Computed values

Li3NaS6 (space group Cm) by GGA-PBEsol -> m_e* 0.38 m₀
ZnMgCl4 (space group P2/m), nanosheet, 2-layer stack by PBE+D3(BJ) -> m_e* 0.45 m₀
ScYN2 (space group P4/mmm) by r²SCAN (remark: doubtful) -> m_e* 0.22 m₀
VTaP2O10 (space group Cm) by PBE+U (remark: doubtful) -> m_e* 3.54 m₀
ZnSnO3 (space group C2/m) by GGA-PBEsol -> m_e* 0.17 m₀
In3Se2S (space group Cm) by PBE+D3(BJ) -> m_e* 0.09 m₀
Ga4In2P3As3 (space group Cm) by revPBE -> m_e* 0.07 m₀
SnCdZnO4 (space group Pmc21) by GGA-PBEsol -> m_e* 0.16 m₀
Sb2STe2 (space group R3m) by DFT-LDA (remark: doubtful) -> m_e* 0.13 m₀
Zn4Li4As3P (space group P-43m) by GGA-PBE -> m_e* 0.06 m₀
AlAg2F5 (space group P4/mmm) by GGA-PBE -> m_e* 0.49 m₀
SnTi2HfO8 (space group Imm2) by RPBE -> m_e* 0.71 m₀
TeSe11 (space group C2) by r2SCAN+rVV10+SOC -> m_e* 0.21 m₀
NaH3SeO5 (space group Cc) by r²SCAN -> m_e* 0.64 m₀
Zn2CdMgS4 (space group P3m1) by GGA-PBE -> m_e* 0.19 m₀
BiSbBr6 (space group C2) by DFT-LDA -> m_e* 0.57 m₀
Al2AsSb (space group Cm) by GGA-PBE -> m_e* 0.32 m₀
AlGaSc2YN5 (space group Cm) by GGA-PBEsol -> m_e* 0.36 m₀
In2TeSe (space group R3m), nanosheet, 2-layer stack by r2SCAN+D3(BJ) -> m_e* 0.16 m₀
Sc4AlInN6 (space group C2/m) by r²SCAN -> m_e* 0.43 m₀
TiSiC2 (space group P63mc) by GGA-PBEsol -> m_e* 0.70 m₀
Mg5ZnS2Se3Te (space group Pm) by r²SCAN -> m_e* 0.23 m₀
GaS (space group P-6m2) by PBE+D3(BJ) (remark: doubtful) -> m_e* 0.45 m₀
SnGe3Si8 (space group C2) by DFT-LDA (remark: doubtful: it relaxed to a cell whose proportions differ from the given one's by over 8%) -> m_e* 0.27 m₀
Nb2Ta2Ba5O15 (space group P-3m1) by r²SCAN -> m_e* 0.90 m₀
MgCl2 (space group Pna21) by r²SCAN -> m_e* 0.45 m₀
MoSeTe (space group P63mc) by rev-vdW-DF2 -> m_e* 0.52 m₀
Al5PAs4 (space group Cm) by PBEsol+D3 (remark: doubtful) -> m_e* 0.31 m₀
CdZnMg5Se7 (space group Imm2) by MS2 -> m_e* 0.37 m₀
Ga3InN4 (space group Cm) by mBJ -> m_e* 0.20 m₀
NbTaAl2Pb4O12 (space group I4/mmm) by GGA-PBEsol (remark: doubtful) -> m_e* 0.42 m₀
Sn2GeSi (space group R3m) by r2SCAN+D3(BJ) (remark: doubtful: the gap is so narrow that the bands may be inverted) -> m_e* 0.02 m₀